Computed values

Task: estimate the MACE-MPA-0 (machine-learned potential) result for B1 MgO.
Answer: energy relative to the R-3m structure -58.83 meV/atom

Q: What does LDA give for zinc-blende InP?
A: The energy relative to the R-3m structure is -94.15 meV/atom.

Q: What does SevenNet-l3i5 (machine-learned potential) give for cubic CaSi2 [Fm-3m, cubic]?
A: The energy relative to the R-3m structure is 889.4 meV/atom.

Q: What does LAK give for Mg3ZnO4 [Cmmm] (remark: doubtful: it includes the strain energy of another functional's geometry)?
A: The energy relative to the R-3m structure is -1.37 meV/atom.

Task: estimate the SevenNet-0 (machine-learned potential) result for 4H-GeC (starting from P63mc structure 1).
Answer: energy relative to the R-3m structure -162.6 meV/atom

Q: What does PET-OMAD-S (machine-learned potential) give for bcc Sb (remark: doubtful: it includes the strain energy of another functional's geometry)?
A: The energy relative to the R-3m structure is 179.4 meV/atom.

Task: estimate the GFN1-xTB (tight binding) result for 4H-SiC [P63mc, hexagonal].
Answer: energy relative to the R-3m structure -608.8 meV/atom

Q: What does PET-OMAD-S (machine-learned potential) give for graphite (C) [P63/mmc, hexagonal] (remark: doubtful: it includes the strain energy of another functional's geometry)?
A: The energy relative to the R-3m structure is -0.82 meV/atom.

Task: estimate the PBEsol result for rhombohedral AgBiS2 [R-3m, rhombohedral] (P-3m1 starting geometry).
Answer: energy relative to the R-3m structure 0.22 meV/atom